Calculated properties

Formula  Symmetry  Method  Shear modulus (Hill average) [GPa]  Young's modulus (Hill average) [GPa]  Elastic constant C11 [GPa]  Elastic constant C12 [GPa]  Elastic constant C13 [GPa]  Elastic constant C33 [GPa]
TiCuAl2  R3m  PET-OMat-S (machine-learned potential)  50.00  129.2  170.1  79.51  53.18  222.7
InAu2Sb  No. 47  SevenNet-l3i5 (machine-learned potential)  10.16  29.15  87.87  77.91  57.54  101.9